When interfacial Zr in the Rh(111)/Si3N4(0001) coincidence interface (beta polymorph of Si3N4) (substituting on the most open Rh site, one solute atom per 1.56 nm², matched at 25:3 surface cells, rotated by 30°, Si3N4 strained by 2% and 2%) is calculated with r²SCAN (remark: not checked against measurements; an idealized interface, with no sites tried inside the Si3N4), the segregation energy from a substitutional site in bulk Rh (negative if bound) is -1.19 eV.

When Mn at the coincidence interface of Rh(111) with TiN(001) (one solute atom per 1.00 nm², matched at 16:11 surface cells, rotated by 4.3°, TiN strained by 2.4% and -0.8%) is calculated with RPBE (remark: not checked against measurements; an idealized interface, with no sites tried inside the TiN), the segregation energy from a substitutional site in bulk Rh (negative if bound) (most stable site) is -0.08 eV.